Task: estimate the MACE-MPA-0 (machine-learned potential) result for trigonal ordered In0.5Ga0.5Bi (P3m1, trigonal).
Answer: c44 10.40 GPa

Q: What does DFT-r2SCAN give for an isolated sheet of tetragonal CuO2Sn (P4mm, tetragonal) (2-layer stack) (remark: doubtful)?
A: The density of states at the Fermi level is 0.239 states/eV per atom.